SbP5 [Cm], at the lattice parameters of AsP5
functional: r²SCAN+D3(BJ)
theoretical smallest direct gap: 0.587 eV

Zn3Ga2O6 [R3m]
functional: HSE
theoretical smallest direct gap: 2.803 eV

Sr2LaNbO6 [R-3], at the lattice parameters of Ba2LaNbO6
functional: WC
theoretical smallest direct gap: 3.299 eV

RhAsSe [P2_13], (111)-plane biaxial strain: +0.75%
functional: MN12-SX
theoretical smallest direct gap: 2.283 eV